DFT results

[r2SCAN+rVV10] NaTl2IrCl6 (Fm-3m, No. 225), 193Ir Mössbauer parameters: δ(Ir) relative to metallic Ir = -1.98 mm/s, Ir Mössbauer ΔEQ = 0.00 mm/s
[r2SCAN+rVV10] AgAu2F8 (P-1, No. 2): single-crystal elastic constant C11 = 47.6 GPa, single-crystal elastic constant C12 = 22.8 GPa, single-crystal elastic constant C13 = 23.0 GPa, single-crystal elastic constant C22 = 77.5 GPa, single-crystal elastic constant C23 = 30.2 GPa, single-crystal elastic constant C33 = 75.8 GPa